We ran PBEsol on Pr2TbTaN4 [C2/c] and found that its atomic volume is 14.3 Å³/atom. We ran RPBE on the (112) IrNiLaAs2 surface [P4/nmm] (remark: on (112), C next to Ir and La, O to La and Ni) and found that its Ea(CO2(g) dissociative adsorption, RPBE) is 0.52 eV, its dissociation barrier of adsorbed CO2 (RPBE) is 1.26 eV and its ETS for CO2 dissociation in RPBE is 0.52 eV. When Bi2SrO4 [I4/mmm] is calculated with r2SCAN, the heat of formation is -1.78 eV atom⁻¹. When the (010) Ag2Pd2Hf surface [Cmmm] is calculated with PBEsol, the work function is 4.80 eV. When a Ga substitutional on Ge in Be5Ag8Li2Ge4SiS20 [I-4] is calculated with r2SCAN, against HSE06's band edges, the donor ionization energy is 2.93 eV, the acceptor transition level of the dopant relative to the valence-band maximum is 0.22 eV and the deepest defect transition level, from the nearer of the VBM and CBM is 0.22 eV. We ran a calculation of effective masses (r2SCAN on HSE06's structure, without spin-orbit coupling) on AlGa4Be3Si3BN12 [Pc] and found that its VB1–VB2 splitting at the VBM is 0.09 eV. When Sr3La2Co4FeO15 [R3m] is calculated with r2SCAN, the net spin moment is 0.48 Bohr magnetons per atom. We ran r2SCAN+rVV10 on Nb2Zr4Sc4KC9F2 [R3m] and found that its atomic volume is 12.9 Å³/atom.